{"compound": "amorphous Al2O3 between TiN(001) electrodes with 5.2 more O per nm²", "system": "added Y atom (bonded to 7 O at 2.20 to 2.71 Å; 3.6 Å into the amorphous Al2O3 from the electrode's outer plane) at Y on Al's site (3.6 Å into the amorphous Al2O3 from the electrode's outer plane) in a stack", "method": "r²SCAN ΔSCF", "remark": "atoms' shifts narrowly missed their lab check; one small model of the interface; the stack has a lower, rebuilt form; includes a wider rearrangement of the stack; atoms move off their sites; the oxide's binding energies are probably too high", "Y 3d binding-energy shift from gaseous YF3 (Fermi-level reference for the solid, vacuum-level reference for the gas) [eV]": -7.74}